Computed values

| crystal | space group | case | functional | CQ(¹⁷O) [MHz] | spin density integrated over the atom's Voronoi cell [electrons] |
|---|---|---|---|---|---|
| alpha-quartz silica | P3₂21, #154 | Va(O)–Mg(Si) complex, charge -1, spin 1/2, about C1 symmetry, nucleus: O with 2 Si at 1.61 Å, 1.61 Å from the atom with the most spin | r²SCAN on HSE06 geometries | -5.26 | 0.054 |